Co70Nb8Zr7B15 glass; r2SCAN (remark: a learned potential made the glass); mass density (ρ) 8.309 g/cm³; mean coordination number (MCN) 12.2; average bond length 2.525 angstrom; formation energy per atom -0.0376 eV per atom
amorphous Si0.79Al0.12Zr0.09O0.496N0.963; r2SCAN+rVV10 (remark: a learned potential made the glass); mass density (ρ) 3.198 g/cm³; Young's modulus of elasticity 191 GPa; mean coordination of the cations 4.21; average bond length 1.791 angstrom; formation energy per atom -1.72 eV per atom
amorphous Ga13Sn11In9Se67; r2SCAN+rVV10 (remark: a learned potential made the glass); mass density (ρ) 5.011 g/cm³; Young's modulus of elasticity 26.0 GPa; average bond length 2.574 angstrom; formation energy per atom -0.404 eV per atom
Co41Fe28Nb15B16 glass; r2SCAN (remark: a learned potential made the glass); mass density (ρ) 8.142 g/cm³; mean coordination number (MCN) 12.3; average bond length 2.528 angstrom; formation energy per atom -0.00361 eV per atom
amorphous 49.3Ta2O5·41.8HfO2·9ZrO2; r2SCAN+rVV10 (remark: a learned potential made the glass); mass density (ρ) 7.919 g/cm³; Young's modulus of elasticity 105 GPa; mean coordination of the cations 5.95; average bond length 2.017 angstrom; formation energy per atom -3.23 eV per atom
W80Si20 glass; r2SCAN (remark: a learned potential made the glass); mass density (ρ) 16.25 g/cm³; mean coordination number (MCN) 12.4; average bond length 2.821 angstrom; formation energy per atom 0.229 eV per atom
amorphous Si70Al30 oxynitride with 31% N; r2SCAN+rVV10 (remark: a learned potential made the glass); mass density (ρ) 2.804 g/cm³; Young's modulus of elasticity 147 GPa; mean coordination of the cations 4.12; average bond length 1.723 angstrom; formation energy per atom -2.36 eV per atom
amorphous B0.41Al0.33Si0.26O1.087N0.362; r2SCAN+rVV10 (remark: a learned potential made the glass); mass density (ρ) 2.458 g/cm³; Young's modulus of elasticity 89.3 GPa; mean coordination of the cations 3.67; average bond length 1.636 angstrom; formation energy per atom -2.34 eV per atom